Simulation summary

Formula; Space group; Case; Functional; Remark; Result
ZrTa2N3; P-62c; -; r2SCAN-L; -; density of states within about 0.4 eV of the Fermi energy 0.253 states/eV per atom
ordered Si0.25Ge0.75C; Pm; -; AM05; -; density of states within about 0.4 eV of the Fermi energy 0.276 states/eV per atom
Ga2InNSbAs; Cm; -; HSEsol+SOC; -; "density of states within about 0.4 eV of the Fermi energy 0.028 states/eV per atom; ΔE_mix vs. Imm2 Ga2InNSb2 and Imm2 Ga2InNAs2 16.73 meV/atom"
Cu8Ni2IrCo; I4/mmm; -; AM05; -; "density of states within about 0.4 eV of the Fermi energy 0.830 states/eV per atom; largest atomic spin magnetic moment 1.640 μ_B"
VTiN2; C2/m; -; DFT-PBEsol; -; "density of states within about 0.4 eV of the Fermi energy 0.566 states/eV per atom; maximum zone-centre phonon frequency ω_max of the modelled cell 617.7 cm-1"
Pt3Ru6NbTa2; C2/m; -; HSEsol; -; density of states within about 0.4 eV of the Fermi energy 0.465 states/eV per atom
Sn2TaSe4Te2; C2/m; -; BEEF-vdW; -; density of states within about 0.4 eV of the Fermi energy 0.431 states/eV per atom
La6SbAs2Te3; C2/m; -; DFT-r2SCAN; -; "density of states within about 0.4 eV of the Fermi energy 0.446 states/eV per atom; maximum zone-centre phonon frequency ω_max of the modelled cell 162.3 cm-1; ΔE_mix vs. P4/mmm La2AsTe and P4/mmm La2SbTe -0.821 meV/atom"
Rh2IrRuCa4N4; Fmmm; -; HSE03+SOC; -; density of states within about 0.4 eV of the Fermi energy 0.369 states/eV per atom
AlPtCoTi; F222; -; rSCAN; doubtful: the average over energy may be far from the value at the Fermi level itself, and can even change the other way; density of states within about 0.4 eV of the Fermi energy 0.572 states/eV per atom
Bi5ZnBa4; C2/m; -; DFT-r2SCAN; -; "density of states within about 0.4 eV of the Fermi energy 0.332 states/eV per atom; G_H 15.64 GPa; Hill-averaged Young's modulus 39.76 GPa; VRH Poisson's ratio 0.271; isotropic aggregate V_P 2.635 km s⁻¹; polycrystalline transverse sound velocity 1.477 km s⁻¹"
Si4As7N; R3; -; rev-vdW-DF2; -; density of states within about 0.4 eV of the Fermi energy 0.207 states/eV per atom
Y4Cu3AgSn2; Cm; -; DFT-r2SCAN; -; "density of states within about 0.4 eV of the Fermi energy 0.620 states/eV per atom; maximum zone-centre phonon frequency ω_max of the modelled cell 195.6 cm-1"
Ni2RhY; C2/m; -; DFT-r2SCAN; -; "density of states within about 0.4 eV of the Fermi energy 0.755 states/eV per atom; spin polarization near E_F -45.26 %; maximum zone-centre phonon frequency ω_max of the modelled cell 234.4 cm-1; largest atomic spin magnetic moment 0.538 μ_B"
AuAgInSn3; Pmm2; -; DFT-r2SCAN; -; "density of states within about 0.4 eV of the Fermi energy 0.388 states/eV per atom; maximum zone-centre phonon frequency ω_max of the modelled cell 143.4 cm-1; ΔE_mix vs. P4/mmm AuAgIn4 and P4/mmm AuAgSn4 -2.993 meV/atom"
AuAgIr2Hf8; I4/mmm; -; optB88-vdW; -; density of states within about 0.4 eV of the Fermi energy 0.595 states/eV per atom
Cu2Ni3Lu; P6/mmm; -; DFT (LDA); -; density of states within about 0.4 eV of the Fermi energy 0.811 states/eV per atom
Rh4TiZrHf6; I4mm; -; HISS; -; density of states within about 0.4 eV of the Fermi energy 0.458 states/eV per atom
PtPdLa4Si6; C2; -; DFT-HSE06; -; "density of states within about 0.4 eV of the Fermi energy 0.350 states/eV per atom; G_H 58.19 GPa; Hill-averaged Young's modulus 146.4 GPa; maximum zone-centre phonon frequency ω_max of the modelled cell 402.1 cm-1; ΔE_mix vs. Imm2 La2PdSi3 and Imm2 La2PtSi3 -0.806 meV/atom; VRH Poisson's ratio 0.258"
Sr2Mg4Pt2SnPb; Amm2; -; DFT-PBEsol; -; "density of states within about 0.4 eV of the Fermi energy 0.563 states/eV per atom; maximum zone-centre phonon frequency ω_max of the modelled cell 275.6 cm-1; ΔE_mix vs. I4mm SrMg2PtSn and I4mm SrMg2PtPb 0.983 meV/atom"
InAu2Ag; P4/mmm; -; SCAN; -; density of states within about 0.4 eV of the Fermi energy 0.269 states/eV per atom
FeP2; Immm; -; DFT-PBEsol; -; "density of states within about 0.4 eV of the Fermi energy 0.387 states/eV per atom; maximum zone-centre phonon frequency ω_max of the modelled cell 392.4 cm-1"
WHfMo2S8; P-6m2; -; r2SCAN+D3(BJ)-ATM; -; density of states within about 0.4 eV of the Fermi energy 0.104 states/eV per atom
TaSn3Se6Te2; P2/m; -; rVV10; -; "density of states within about 0.4 eV of the Fermi energy 0.344 states/eV per atom; G_H 15.85 GPa; Hill-averaged Young's modulus 40.87 GPa; VRH Poisson's ratio 0.289"
MoVSi4C6; P3m1; -; DFT-HSE06; -; "density of states within about 0.4 eV of the Fermi energy 0.206 states/eV per atom; G_H 140.0 GPa; Hill-averaged Young's modulus 349.2 GPa; elastic tensor component C11 464.8 GPa; elastic tensor component C12 137.6 GPa; elastic tensor component C13 96.54 GPa"
ZnMg2Pd9; P-3m1; -; DFT-r2SCAN; -; "density of states within about 0.4 eV of the Fermi energy 0.799 states/eV per atom; maximum zone-centre phonon frequency ω_max of the modelled cell 259.1 cm-1; ΔE_mix vs. Pm-3m Pd3Zn and Pm-3m Pd3Mg 1.991 meV/atom"
Y6Ge2TeSe3; C2; -; DFT-HSE06; -; "density of states within about 0.4 eV of the Fermi energy 0.265 states/eV per atom; ΔE_mix vs. Immm Y3GeTe2 and Immm Y3GeSe2 11.37 meV/atom"
CdSe; P3221; keeping the HgSe lattice; LDA (VWN); -; density of states within about 0.4 eV of the Fermi energy 0.093 states/eV per atom
TiTaB4; Pmma; 2/2 superlattice; DFT-r2SCAN; -; density of states within about 0.4 eV of the Fermi energy 0.230 states/eV per atom
MoN; Pnma; -; LDA (VWN); -; density of states within about 0.4 eV of the Fermi energy 0.407 states/eV per atom
Bi3Y3La3Te2Se; Cm; at a pressure of 2 GPa; HISS; -; density of states within about 0.4 eV of the Fermi energy 0.365 states/eV per atom
CdMg2Pd9; P-3m1; -; MS-B86bl; -; density of states within about 0.4 eV of the Fermi energy 0.835 states/eV per atom